Relaxed structures from a DFT study of the reaction N-H* + SiH2(NEt2)2 → N-SiH2(NEt2)* + HNEt2 (first ligand exchange) on TiN(111), with a full layer of NH in the places of the next N

They can include metastable forms and reference structures, such as a clean host or a free molecule. Learned potentials proposed many of the starting structures, and made any amorphous part.

A slab (C8H34N50O12SiTi48), relaxed in r2SCAN+rVV10 with the first 48 atoms held:
153
Lattice="10.3475 0 0 -5.1737 8.9612 0 0 0 30" pbc="T T F"
O 1.725 0 6
O 6.898 0 6
O -0.862 1.494 6
O 4.311 1.494 6
O 1.725 2.987 6
O 6.898 2.987 6
O -0.862 4.481 6
O 4.311 4.481 6
O -3.449 5.974 6
O 1.725 5.974 6
O -0.862 7.468 6
O 4.312 7.468 6
Ti 3.449 0 6.95
Ti 8.623 0 6.95
Ti 0.862 1.494 6.95
Ti 6.036 1.494 6.95
Ti -1.725 2.987 6.95
Ti 3.449 2.987 6.95
Ti 0.862 4.481 6.95
Ti 6.036 4.481 6.95
Ti -1.725 5.974 6.95
Ti 3.449 5.974 6.95
Ti -4.311 7.468 6.95
Ti 0.862 7.468 6.95
N 0 0 8.169
N 5.174 0 8.169
N 2.587 1.494 8.169
N 7.761 1.494 8.169
N 0 2.987 8.169
N 5.174 2.987 8.169
N -2.587 4.481 8.169
N 2.587 4.481 8.169
N 0 5.974 8.169
N 5.174 5.974 8.169
N -2.587 7.468 8.169
N 2.587 7.468 8.169
Ti 1.725 0 9.389
Ti 6.898 0 9.389
Ti -0.862 1.494 9.389
Ti 4.311 1.494 9.389
Ti 1.725 2.987 9.389
Ti 6.898 2.987 9.389
Ti -0.862 4.481 9.389
Ti 4.311 4.481 9.389
Ti -3.449 5.974 9.389
Ti 1.725 5.974 9.389
Ti -0.862 7.468 9.389
Ti 4.312 7.468 9.389
N 3.449 0 10.61
N 8.623 0.001 10.612
N 0.862 1.494 10.611
N 6.037 1.494 10.611
N -1.725 2.987 10.612
N 3.45 2.987 10.61
N 0.862 4.48 10.61
N 6.037 4.481 10.611
N -1.725 5.973 10.611
N 3.45 5.974 10.611
N -4.312 7.468 10.611
N 0.863 7.468 10.61
Ti -0.001 0.003 11.837
Ti 5.174 0 11.83
Ti 2.589 1.494 11.832
Ti 7.762 1.494 11.837
Ti -0.001 2.987 11.837
Ti 5.174 2.987 11.834
Ti -2.588 4.483 11.838
Ti 2.587 4.481 11.832
Ti 0.003 5.975 11.831
Ti 5.175 5.974 11.836
Ti -2.587 7.468 11.834
Ti 2.586 7.468 11.833
N 4.311 1.494 13.048
N 1.724 5.975 13.049
N -0.861 7.467 13.048
N 1.724 0 13.05
N 9.484 1.492 13.058
N 1.725 2.985 13.05
N 6.898 2.989 13.053
N -0.863 4.48 13.051
N 4.312 4.48 13.052
N 6.897 5.973 13.056
N 4.311 7.469 13.051
N 1.725 8.96 13.05
Ti 3.452 0.006 14.276
Ti 8.626 0 14.295
Ti 0.864 1.493 14.29
Ti 6.032 1.495 14.274
Ti 3.446 2.991 14.284
Ti 8.624 2.982 14.289
Ti 0.861 4.485 14.276
Ti 6.035 4.48 14.3
Ti -1.722 5.972 14.282
Ti 3.445 5.976 14.278
Ti -4.307 7.463 14.285
Ti 0.862 7.471 14.286
N -2.579 7.471 15.34
N 5.173 0.002 15.357
N 2.588 1.493 15.36
N 7.756 1.493 15.357
N 0.002 2.991 15.35
N 5.172 2.984 15.357
N -2.585 4.48 15.364
N 2.585 4.481 15.355
N -0.002 5.974 15.357
N 5.17 5.976 15.356
N 2.585 7.465 15.353
N -5.169 8.956 15.361
H -2.526 7.497 16.349
H 5.18 0.008 16.372
H 2.596 1.494 16.375
H 7.671 1.495 16.368
H 0.02 3.013 16.363
H 5.151 2.961 16.37
H -2.548 4.476 16.378
H 2.57 4.478 16.369
H 0.019 5.972 16.372
H 5.091 5.995 16.367
H 2.6 7.474 16.368
H -5.133 8.921 16.375
H 9.34 1.319 17.582
H 6.726 6.196 17.628
H 5.808 4.267 18.076
H -3.556 7.884 18.086
H 3.48 8.005 18.122
H 4.103 4.688 18.229
H 0.017 2.455 18.427
C -3.561 6.869 18.494
C -0.724 1.663 18.581
H -1.407 6.795 18.552
H 7.985 3.076 18.697
C 4.991 4.389 18.792
H 2.682 0.689 19.103
H 2.052 2.337 19.069
H 4.799 3.412 19.244
C -2.249 6.615 19.227
N -0.083 0.563 19.297
C 8.398 2.247 19.28
N 5.603 6.755 19.338
Si 4.382 7.962 19.314
H 7.617 1.49 19.385
H -2.17 5.583 19.576
C 2.206 1.464 19.707
C 5.331 5.422 19.864
H -2.147 7.273 20.092
C 0.895 0.961 20.304
H 8.642 2.624 20.276
H 6.191 5.071 20.446
H 2.898 1.756 20.5
H 3.537 7.622 20.498
H 4.498 5.504 20.567
H 1.102 0.095 20.939
H 0.474 1.735 20.962

A slab (C8H34N50O12SiTi48), relaxed in r2SCAN+rVV10 with the first 48 atoms held:
153
Lattice="10.3475 0 0 -5.1737 8.9612 0 0 0 30" pbc="T T F"
O 1.725 0 6
O 6.898 0 6
O -0.862 1.494 6
O 4.311 1.494 6
O 1.725 2.987 6
O 6.898 2.987 6
O -0.862 4.481 6
O 4.311 4.481 6
O -3.449 5.974 6
O 1.725 5.974 6
O -0.862 7.468 6
O 4.312 7.468 6
Ti 3.449 0 6.95
Ti 8.623 0 6.95
Ti 0.862 1.494 6.95
Ti 6.036 1.494 6.95
Ti -1.725 2.987 6.95
Ti 3.449 2.987 6.95
Ti 0.862 4.481 6.95
Ti 6.036 4.481 6.95
Ti -1.725 5.974 6.95
Ti 3.449 5.974 6.95
Ti -4.311 7.468 6.95
Ti 0.862 7.468 6.95
N 0 0 8.169
N 5.174 0 8.169
N 2.587 1.494 8.169
N 7.761 1.494 8.169
N 0 2.987 8.169
N 5.174 2.987 8.169
N -2.587 4.481 8.169
N 2.587 4.481 8.169
N 0 5.974 8.169
N 5.174 5.974 8.169
N -2.587 7.468 8.169
N 2.587 7.468 8.169
Ti 1.725 0 9.389
Ti 6.898 0 9.389
Ti -0.862 1.494 9.389
Ti 4.311 1.494 9.389
Ti 1.725 2.987 9.389
Ti 6.898 2.987 9.389
Ti -0.862 4.481 9.389
Ti 4.311 4.481 9.389
Ti -3.449 5.974 9.389
Ti 1.725 5.974 9.389
Ti -0.862 7.468 9.389
Ti 4.312 7.468 9.389
N 3.449 0.001 10.611
N 8.623 0 10.611
N 0.863 1.494 10.611
N 6.036 1.494 10.611
N -1.724 2.988 10.61
N 3.449 2.987 10.611
N 0.863 4.481 10.611
N 6.036 4.481 10.61
N -1.724 5.975 10.61
N 3.449 5.974 10.611
N -4.312 7.468 10.611
N 0.862 7.468 10.611
Ti 0.002 0.001 11.834
Ti 5.174 0.002 11.834
Ti 2.587 1.495 11.836
Ti 7.761 1.495 11.833
Ti 0.001 2.987 11.835
Ti 5.175 2.988 11.834
Ti -2.587 4.482 11.831
Ti 2.587 4.48 11.837
Ti -0.001 5.974 11.835
Ti 5.175 5.974 11.833
Ti -2.587 7.468 11.833
Ti 2.588 7.469 11.835
N 6.897 2.987 13.05
N 4.312 7.468 13.05
N 1.723 0 13.052
N 6.898 0.001 13.052
N -0.861 1.494 13.05
N 4.312 1.494 13.052
N 1.724 2.987 13.056
N -0.861 4.482 13.05
N 4.312 4.48 13.052
N -3.449 5.974 13.051
N 1.724 5.973 13.052
N -0.863 7.468 13.05
Ti 8.624 0.006 14.284
Ti 0.864 1.498 14.291
Ti 6.037 1.492 14.289
Ti -1.725 2.993 14.273
Ti 3.452 2.985 14.287
Ti 0.866 4.483 14.292
Ti 6.036 4.482 14.284
Ti -1.726 5.975 14.284
Ti 3.452 5.973 14.283
Ti -4.313 7.47 14.285
Ti 0.863 7.467 14.285
Ti -1.726 8.959 14.279
N 2.589 7.472 15.342
N -0.001 0.001 15.359
N 2.589 1.491 15.357
N 7.763 1.498 15.355
N -0.002 2.989 15.357
N 5.176 2.986 15.358
N -2.586 4.48 15.356
N 2.591 4.482 15.359
N -0.002 5.976 15.355
N 5.174 5.974 15.354
N -2.587 7.468 15.357
N -0.002 8.959 15.353
H 2.6 1.468 16.371
H 7.781 1.538 16.368
H -0.056 2.99 16.37
H 5.19 2.994 16.373
H 2.602 4.462 16.374
H 7.759 4.48 16.371
H 0 5.975 16.369
H 5.156 5.979 16.369
H -2.595 7.465 16.371
H 2.611 7.454 16.354
H -0.024 8.951 16.367
H 5.172 8.957 16.374
H 6.919 0.053 17.766
H 1.558 6.155 17.814
H 1.481 2.824 17.874
H 3.968 6.58 18.113
H 4.25 3.113 18.399
H 5.635 0.993 18.535
C 6.526 0.389 18.73
H 5.015 4.636 18.8
Si 2.697 6.156 18.77
C 1.612 2.53 18.919
H 2.425 1.802 18.962
H 0.266 7.538 19.111
H 7.272 1.039 19.194
C 4.298 3.897 19.171
H 0.703 2.027 19.257
N 3.012 4.562 19.305
C 1.018 8.152 19.616
C 1.9 3.751 19.787
H 1.012 4.391 19.816
N 2.162 7.304 19.944
H 5.822 2.89 20.321
C 4.816 3.285 20.469
H 3.617 8.766 20.464
H 0.565 8.497 20.555
H 4.752 6.549 20.697
H 4.187 2.458 20.805
H 2.073 3.436 20.825
C 3.074 7.914 20.906
H 4.851 4.031 21.265
C 4.084 6.933 21.472
H 2.473 8.327 21.727
H 3.581 6.082 21.934
H 4.703 7.427 22.223

A slab (C4H23N49O12SiTi48), relaxed in r2SCAN+rVV10 with the first 48 atoms held:
137
Lattice="10.3475 0 0 -5.1737 8.9612 0 0 0 30" pbc="T T F"
O 1.725 0 6
O 6.898 0 6
O -0.862 1.494 6
O 4.311 1.494 6
O 1.725 2.987 6
O 6.898 2.987 6
O -0.862 4.481 6
O 4.311 4.481 6
O -3.449 5.974 6
O 1.725 5.974 6
O -0.862 7.468 6
O 4.312 7.468 6
Ti 3.449 0 6.95
Ti 8.623 0 6.95
Ti 0.862 1.494 6.95
Ti 6.036 1.494 6.95
Ti -1.725 2.987 6.95
Ti 3.449 2.987 6.95
Ti 0.862 4.481 6.95
Ti 6.036 4.481 6.95
Ti -1.725 5.974 6.95
Ti 3.449 5.974 6.95
Ti -4.311 7.468 6.95
Ti 0.862 7.468 6.95
N 0 0 8.169
N 5.174 0 8.169
N 2.587 1.494 8.169
N 7.761 1.494 8.169
N 0 2.987 8.169
N 5.174 2.987 8.169
N -2.587 4.481 8.169
N 2.587 4.481 8.169
N 0 5.974 8.169
N 5.174 5.974 8.169
N -2.587 7.468 8.169
N 2.587 7.468 8.169
Ti 1.725 0 9.389
Ti 6.898 0 9.389
Ti -0.862 1.494 9.389
Ti 4.311 1.494 9.389
Ti 1.725 2.987 9.389
Ti 6.898 2.987 9.389
Ti -0.862 4.481 9.389
Ti 4.311 4.481 9.389
Ti -3.449 5.974 9.389
Ti 1.725 5.974 9.389
Ti -0.862 7.468 9.389
Ti 4.312 7.468 9.389
N 3.451 0 10.612
N 8.623 0 10.611
N 0.863 1.493 10.61
N 6.036 1.494 10.611
N 3.449 2.988 10.61
N 8.622 2.987 10.609
N 0.862 4.481 10.61
N 6.035 4.482 10.611
N -1.724 5.975 10.61
N 3.449 5.976 10.611
N -4.31 7.468 10.611
N 0.863 7.468 10.612
Ti 5.177 0 11.837
Ti 2.587 1.495 11.832
Ti 7.759 1.494 11.835
Ti -0.001 2.985 11.828
Ti 5.173 2.989 11.834
Ti -2.586 4.48 11.829
Ti 2.588 4.481 11.833
Ti -0.001 5.977 11.832
Ti 5.173 5.977 11.835
Ti -2.584 7.468 11.834
Ti 2.588 7.471 11.838
Ti -5.173 8.96 11.835
N 1.726 2.984 13.047
N 6.897 2.988 13.049
N -0.865 4.481 13.045
N -3.448 5.974 13.05
N 1.726 5.979 13.048
N 1.726 0 13.05
N 4.311 1.495 13.052
N 9.482 1.488 13.051
N 4.309 4.485 13.054
N -0.857 7.467 13.057
N 4.309 7.468 13.055
N 1.725 8.958 13.057
Ti 3.449 0 14.285
Ti 8.623 0.002 14.291
Ti 0.863 1.497 14.282
Ti 6.039 1.493 14.282
Ti -1.725 2.988 14.277
Ti 3.45 2.989 14.293
Ti 0.861 4.477 14.262
Ti 6.038 4.481 14.283
Ti -1.723 5.975 14.29
Ti 3.452 5.974 14.29
Ti -4.313 7.472 14.281
Ti 0.861 7.465 14.3
N 0.001 2.99 15.348
N 2.585 4.478 15.336
N -0.001 5.965 15.345
N 0.003 0.005 15.352
N 5.173 0.001 15.357
N 2.587 1.494 15.357
N 7.763 1.499 15.351
N 5.176 2.985 15.356
N -2.586 4.479 15.356
N 5.176 5.973 15.353
N -2.59 7.468 15.355
N 2.583 7.456 15.424
H 2.489 4.554 16.34
H 5.174 0.05 16.37
H 2.582 1.492 16.372
H 7.747 1.517 16.365
H -0.03 2.99 16.362
H 5.177 2.986 16.371
H 7.761 4.476 16.37
H 0.079 5.897 16.353
H 5.21 6.001 16.367
H -2.597 7.464 16.37
H -5.147 8.96 16.366
Si 2.645 7.546 17.124
H 4.064 7.556 17.597
H 1.98 8.798 17.604
H 1.634 3.548 17.858
H 3.612 5.126 18.08
N 1.891 6.285 18.057
H 0.087 7.305 18.095
H -0.039 5.639 18.612
C 2.708 5.251 18.687
C 0.597 6.533 18.681
C 2.01 3.902 18.822
H 2.708 3.157 19.21
H 1.166 3.95 19.513
H 3.06 5.565 19.683
C 0.676 6.983 20.137
H 1.28 7.889 20.223
H -0.321 7.192 20.53
H 1.126 6.216 20.771

A slab (C4H23N49O12SiTi48), relaxed in r2SCAN+rVV10 with the first 48 atoms held:
137
Lattice="10.3475 0 0 -5.1737 8.9612 0 0 0 30" pbc="T T F"
O 1.725 0 6
O 6.898 0 6
O -0.862 1.494 6
O 4.311 1.494 6
O 1.725 2.987 6
O 6.898 2.987 6
O -0.862 4.481 6
O 4.311 4.481 6
O -3.449 5.974 6
O 1.725 5.974 6
O -0.862 7.468 6
O 4.312 7.468 6
Ti 3.449 0 6.95
Ti 8.623 0 6.95
Ti 0.862 1.494 6.95
Ti 6.036 1.494 6.95
Ti -1.725 2.987 6.95
Ti 3.449 2.987 6.95
Ti 0.862 4.481 6.95
Ti 6.036 4.481 6.95
Ti -1.725 5.974 6.95
Ti 3.449 5.974 6.95
Ti -4.311 7.468 6.95
Ti 0.862 7.468 6.95
N 0 0 8.169
N 5.174 0 8.169
N 2.587 1.494 8.169
N 7.761 1.494 8.169
N 0 2.987 8.169
N 5.174 2.987 8.169
N -2.587 4.481 8.169
N 2.587 4.481 8.169
N 0 5.974 8.169
N 5.174 5.974 8.169
N -2.587 7.468 8.169
N 2.587 7.468 8.169
Ti 1.725 0 9.389
Ti 6.898 0 9.389
Ti -0.862 1.494 9.389
Ti 4.311 1.494 9.389
Ti 1.725 2.987 9.389
Ti 6.898 2.987 9.389
Ti -0.862 4.481 9.389
Ti 4.311 4.481 9.389
Ti -3.449 5.974 9.389
Ti 1.725 5.974 9.389
Ti -0.862 7.468 9.389
Ti 4.312 7.468 9.389
N 3.449 0 10.61
N 0.862 1.493 10.611
N 6.036 1.494 10.609
N -1.724 2.987 10.61
N 3.448 2.988 10.609
N 0.862 4.481 10.611
N 6.036 4.483 10.609
N -1.723 5.975 10.611
N 3.449 5.975 10.612
N -4.31 7.468 10.611
N 0.864 7.467 10.611
N 3.449 8.96 10.611
Ti 2.588 1.494 11.829
Ti 7.762 1.494 11.831
Ti 0 2.985 11.834
Ti 5.174 2.991 11.826
Ti -2.587 4.481 11.831
Ti 2.584 4.481 11.837
Ti 0.003 5.976 11.837
Ti 5.175 5.975 11.835
Ti -2.584 7.47 11.834
Ti 2.588 7.467 11.839
Ti -0.001 8.96 11.831
Ti 5.172 8.959 11.834
N 4.309 1.493 13.044
N 6.899 2.989 13.047
N 1.726 8.957 13.049
N 1.726 0 13.051
N 9.482 1.489 13.054
N 1.723 2.986 13.05
N -0.863 4.479 13.051
N 4.309 4.486 13.052
N -3.448 5.974 13.05
N 1.725 5.978 13.058
N -0.857 7.469 13.057
N 4.309 7.467 13.055
Ti 8.626 0.005 14.29
Ti 0.866 1.495 14.285
Ti 6.034 1.498 14.261
Ti -1.725 2.988 14.292
Ti 3.45 2.988 14.276
Ti 0.865 4.483 14.284
Ti 6.033 4.479 14.283
Ti -1.727 5.974 14.283
Ti 3.448 5.977 14.292
Ti 0.861 7.471 14.298
Ti 6.035 7.466 14.281
Ti -1.722 8.959 14.292
N 5.172 0.01 15.344
N 7.758 1.497 15.337
N 5.174 2.985 15.348
N 2.588 4.476 15.35
N 0.002 0.002 15.353
N 2.588 1.495 15.355
N 0.002 2.99 15.355
N 7.759 4.481 15.356
N -0.002 5.973 15.356
N 5.176 5.971 15.353
N -2.59 7.468 15.356
N 2.583 7.48 15.423
H 7.667 1.421 16.342
H 5.259 0.08 16.351
H 2.596 1.497 16.37
H -0.002 2.987 16.37
H 5.149 2.978 16.362
H 2.576 4.458 16.364
H 7.755 4.479 16.371
H 0 5.924 16.369
H 5.202 5.974 16.367
H -2.59 7.47 16.371
H -5.138 8.933 16.367
Si 2.641 7.393 17.123
H 1.982 6.137 17.601
H 4.059 7.39 17.601
H 6.82 2.435 17.871
H 8.778 0.84 18.109
H 0.069 7.641 18.056
N 1.879 8.653 18.051
H 5.12 0.339 18.596
C 7.866 0.715 18.702
C 0.576 8.401 18.659
C 7.175 2.068 18.838
H 7.873 2.802 19.247
H 6.319 2.019 19.513
H 8.202 0.391 19.699
C 0.637 7.927 20.108
H 1.243 7.023 20.186
H -0.365 7.706 20.48
H 1.073 8.685 20.762

A slab (C4H23N49O12SiTi48), relaxed in r2SCAN+rVV10 with the first 48 atoms held:
137
Lattice="10.3475 0 0 -5.1737 8.9612 0 0 0 30" pbc="T T F"
O 1.725 0 6
O 6.898 0 6
O -0.862 1.494 6
O 4.311 1.494 6
O 1.725 2.987 6
O 6.898 2.987 6
O -0.862 4.481 6
O 4.311 4.481 6
O -3.449 5.974 6
O 1.725 5.974 6
O -0.862 7.468 6
O 4.312 7.468 6
Ti 3.449 0 6.95
Ti 8.623 0 6.95
Ti 0.862 1.494 6.95
Ti 6.036 1.494 6.95
Ti -1.725 2.987 6.95
Ti 3.449 2.987 6.95
Ti 0.862 4.481 6.95
Ti 6.036 4.481 6.95
Ti -1.725 5.974 6.95
Ti 3.449 5.974 6.95
Ti -4.311 7.468 6.95
Ti 0.862 7.468 6.95
N 0 0 8.169
N 5.174 0 8.169
N 2.587 1.494 8.169
N 7.761 1.494 8.169
N 0 2.987 8.169
N 5.174 2.987 8.169
N -2.587 4.481 8.169
N 2.587 4.481 8.169
N 0 5.974 8.169
N 5.174 5.974 8.169
N -2.587 7.468 8.169
N 2.587 7.468 8.169
Ti 1.725 0 9.389
Ti 6.898 0 9.389
Ti -0.862 1.494 9.389
Ti 4.311 1.494 9.389
Ti 1.725 2.987 9.389
Ti 6.898 2.987 9.389
Ti -0.862 4.481 9.389
Ti 4.311 4.481 9.389
Ti -3.449 5.974 9.389
Ti 1.725 5.974 9.389
Ti -0.862 7.468 9.389
Ti 4.312 7.468 9.389
N 3.45 0.001 10.611
N 8.623 0 10.611
N 0.862 1.494 10.613
N 6.036 1.494 10.611
N -1.724 2.985 10.611
N 3.449 2.988 10.612
N 0.862 4.479 10.612
N 6.035 4.481 10.61
N -1.723 5.974 10.611
N 3.449 5.976 10.61
N -4.311 7.47 10.61
N 0.864 7.467 10.611
Ti 5.177 0 11.834
Ti 2.588 1.495 11.834
Ti 7.76 1.492 11.839
Ti 0 2.989 11.838
Ti 5.177 2.987 11.829
Ti -2.587 4.48 11.827
Ti 2.585 4.482 11.837
Ti 0.001 5.975 11.834
Ti 5.177 5.977 11.831
Ti -2.585 7.469 11.83
Ti 2.587 7.471 11.838
Ti 5.172 8.958 11.837
N 1.725 -0.001 13.05
N 6.899 2.986 13.049
N 4.311 4.482 13.045
N -3.448 5.974 13.046
N -0.858 7.468 13.049
N 4.311 1.496 13.05
N 9.482 1.488 13.055
N 1.725 2.988 13.057
N -0.861 4.479 13.052
N 1.722 5.975 13.051
N 4.31 7.468 13.053
N 1.726 8.96 13.056
Ti 8.621 0.002 14.294
Ti 0.862 1.495 14.287
Ti 6.032 1.489 14.285
Ti 3.447 2.992 14.298
Ti 8.619 2.986 14.283
Ti 0.869 4.482 14.304
Ti 6.036 4.479 14.274
Ti -1.726 5.969 14.273
Ti 3.454 5.985 14.271
Ti -4.31 7.471 14.286
Ti 0.866 7.466 14.282
Ti -1.724 8.955 14.281
N 5.166 0.001 15.344
N 2.593 4.478 15.337
N 5.177 5.972 15.342
N 0.006 0.002 15.351
N 2.588 1.49 15.352
N 7.757 1.492 15.362
N -0.005 2.986 15.357
N 5.173 2.992 15.357
N 7.758 4.48 15.352
N -0.001 5.974 15.356
N -2.584 7.464 15.354
N 2.588 7.451 15.427
H 2.696 4.703 16.326
H 10.326 0.005 16.366
H 2.6 1.469 16.367
H 7.77 1.525 16.377
H -0.013 2.986 16.372
H 5.183 2.983 16.372
H 7.753 4.482 16.367
H 5.208 5.907 16.352
H -0.085 6.018 16.366
H -2.587 7.466 16.368
H 0.005 8.942 16.359
Si 2.552 7.503 17.133
H 1.226 7.986 17.629
H 2.004 3.388 17.684
H 3.6 8.435 17.656
N 2.82 6.032 18.034
H 0.801 5.553 18.076
H 4.841 6.466 18.172
H 4.466 4.772 18.443
C 1.702 5.316 18.647
C 1.87 3.8 18.687
C 4.121 5.796 18.651
H 0.981 3.343 19.129
H 2.726 3.503 19.296
H 1.513 5.679 19.669
C 4.168 6.054 20.154
H 3.841 7.073 20.375
H 5.187 5.93 20.525
H 3.529 5.365 20.708

A slab (C4H23N49O12SiTi48), relaxed in r2SCAN+rVV10 with the first 48 atoms held:
137
Lattice="10.3475 0 0 -5.1737 8.9612 0 0 0 30" pbc="T T F"
O 1.725 0 6
O 6.898 0 6
O -0.862 1.494 6
O 4.312 1.494 6
O 1.725 2.987 6
O 6.898 2.987 6
O -0.862 4.481 6
O 4.312 4.481 6
O -3.449 5.974 6
O 1.725 5.974 6
O -0.862 7.468 6
O 4.312 7.468 6
Ti 3.449 0 6.95
Ti 8.623 0 6.95
Ti 0.862 1.494 6.95
Ti 6.036 1.494 6.95
Ti -1.725 2.987 6.95
Ti 3.449 2.987 6.95
Ti 0.862 4.481 6.95
Ti 6.036 4.481 6.95
Ti -1.725 5.974 6.95
Ti 3.449 5.974 6.95
Ti -4.312 7.468 6.95
Ti 0.862 7.468 6.95
N 0 0 8.17
N 5.174 0 8.17
N 2.587 1.494 8.17
N 7.761 1.494 8.17
N 0 2.987 8.17
N 5.174 2.987 8.17
N -2.587 4.481 8.17
N 2.587 4.481 8.17
N 0 5.974 8.17
N 5.174 5.974 8.17
N -2.587 7.468 8.17
N 2.587 7.468 8.17
Ti 1.725 0 9.389
Ti 6.898 0 9.389
Ti -0.862 1.494 9.389
Ti 4.312 1.494 9.389
Ti 1.725 2.987 9.389
Ti 6.898 2.987 9.389
Ti -0.862 4.481 9.389
Ti 4.312 4.481 9.389
Ti -3.449 5.974 9.389
Ti 1.725 5.974 9.389
Ti -0.862 7.468 9.389
Ti 4.312 7.468 9.389
N 3.45 0 10.611
N 8.623 -0.001 10.611
N 0.862 1.493 10.611
N 6.036 1.494 10.611
N -1.724 2.987 10.611
N 3.448 2.988 10.609
N 0.862 4.48 10.613
N 6.036 4.482 10.608
N -1.723 5.975 10.611
N 3.449 5.975 10.612
N -4.311 7.468 10.612
N 0.864 7.467 10.611
Ti 5.174 0 11.833
Ti 10.346 -0.001 11.837
Ti 2.588 1.495 11.832
Ti 7.764 1.493 11.833
Ti -0.001 2.985 11.835
Ti 5.173 2.991 11.828
Ti -2.587 4.482 11.829
Ti 2.586 4.481 11.836
Ti 0.003 5.976 11.836
Ti 5.175 5.976 11.834
Ti -2.585 7.468 11.833
Ti 2.589 7.467 11.838
N 4.309 1.494 13.047
N 6.9 2.989 13.044
N -3.447 5.975 13.049
N 1.728 8.958 13.049
N 1.726 0 13.051
N 9.482 1.489 13.057
N 1.724 2.986 13.051
N -0.863 4.479 13.05
N 4.308 4.487 13.052
N 1.726 5.976 13.056
N -0.857 7.468 13.055
N 4.309 7.468 13.056
Ti 8.623 0.006 14.299
Ti 0.864 1.496 14.286
Ti 6.033 1.496 14.263
Ti -1.724 2.988 14.29
Ti 3.452 2.988 14.282
Ti 0.867 4.482 14.283
Ti 6.036 4.482 14.276
Ti -1.726 5.973 14.284
Ti 3.45 5.976 14.293
Ti 0.863 7.467 14.291
Ti 6.035 7.467 14.281
Ti -1.724 8.959 14.292
N 5.173 0.004 15.338
N 7.754 1.501 15.343
N 5.176 2.986 15.348
N 0.002 0.001 15.356
N 2.588 1.494 15.357
N 0.002 2.99 15.356
N 2.59 4.477 15.354
N 7.759 4.481 15.355
N -0.002 5.974 15.354
N 5.178 5.97 15.351
N -2.589 7.467 15.357
N 2.581 7.479 15.424
H 5.271 0.038 16.345
H 7.648 1.459 16.35
H 2.592 1.496 16.372
H -0.004 2.99 16.371
H 5.192 3.013 16.362
H 2.574 4.454 16.368
H 7.753 4.478 16.37
H 0.005 5.931 16.368
H 5.203 5.975 16.365
H -2.588 7.467 16.372
H -5.127 8.929 16.369
Si 2.632 7.386 17.124
H 1.91 6.167 17.604
H 4.05 7.312 17.598
H 4.877 1.317 17.857
H 8.906 0.771 18.032
H 0.08 7.783 18.135
N 1.944 8.685 18.055
C 7.999 0.726 18.644
H 7.543 1.724 18.572
C 0.652 8.516 18.714
C 5.012 0.839 18.831
H 4.024 0.618 19.242
H 5.489 1.561 19.496
H 0.764 8.078 19.718
C 8.388 0.453 20.093
H 3.694 8.437 20.181
H 9.084 1.214 20.453
H 7.518 0.463 20.752
